Zn(OH)2 [P212121] by DFT-r2SCAN → occupation n_3d per Zn atom 9.9, centroid of the occupied Zn 3d PDOS (E_VBM = 0) -3.68 eV, occupation n_2p per O atom 5.2, centroid of the occupied O 2p PDOS (E_VBM = 0) -2.84 eV, occupation n_1s per H atom 0.3, centroid of the occupied H 1s PDOS (E_VBM = 0) -5.64 eV
Sc₂AgIn [P4/mmm] by DFT-r2SCAN → occupation n_5p per In atom 2.6, occupied In 5p band center relative to the Fermi level -2.47 eV
YSbTe [I4/mmm] by r2SCAN+rVV10 → occupation n_4d per Y atom 2.0, occupation n_5s per Sb atom 1.7, occupied Sb 5s band center relative to the Fermi level -9.26 eV, occupation n_5p per Sb atom 3.4, occupation n_5s per Te atom 1.7, occupied Te 5s band center relative to the Fermi level -10.90 eV
C₇H₈N₂O₃ [Pnma] by r2SCAN+rVV10 → occupation n_2p per C atom 2.7, centroid of the occupied C 2p PDOS (E_VBM = 0) -5.72 eV, occupation n_1s per H atom 0.6, centroid of the occupied H 1s PDOS (E_VBM = 0) -6.57 eV, occupation n_2p per O atom 4.3, centroid of the occupied O 2p PDOS (E_VBM = 0) -4.53 eV